formula & symmetry & case & functional & position of the defect's donor level below E$_{CBM}$ [eV] & acceptor ionization energy ΔE$_A$ from the valence band edge [eV] & depth of the defect's deepest level from the nearer band edge [eV] & ΔE$_{form}$(H_i, q = +1) at the VBM [eV] \\
\hline
tetragonal La$_2$HgO$_2$Te$_2$ & #137 & hydrogen at an interstitial site (H$_\text{i}$) & r²SCAN, against HSE06's band edges & 0.38 & 1.15 & 0.38 & 0.70 \\